Simulation summary

With RPBE, we obtain for atomic O adsorbed on bare Cu(110) (coverage 0.93 per nm²) a shortest bond from adsorbate O to surface Cu of 2.07 Å.